{"compound": "trigonal GeSiC2", "space_group": "P3m1, No. 156", "system": "P3m1 chemical order, 38% hetero-pairs", "method": "PET-MAD-S 1.6 (machine-learned potential)", "energy relative to the P3m1 order with 25% unlike pairs [meV/atom]": -1.363}